According to r2SCAN, a (100) film of FeIrB (about 8 Å thick (on the ordered crystal's own axes)) has a work function of 4.85 eV. At the HSE06 level, a (101) slab of MoSi2-type AlAu2 (space group No. 139) (film 15.6 angstroms in thickness) shows a work function of 4.72 eV.